crystal; symmetry; theory; absorption of a small sphere in water (400 to 700 nm) [μm²/μm³]; absorption of a small sphere in water (700 to 1350 nm) [μm²/μm³]
intermetallic TiNi6Sn; P4/mmm; r2SCAN meta-GGA; 13; 2.5